Simulation summary

Task: estimate the HSEsol result for Mg4Nb2O9 (#143) (remark: doubtful: it includes the strain energy of another functional's geometry).
Answer: energy relative to the P-3c1 order 106.9 meV/atom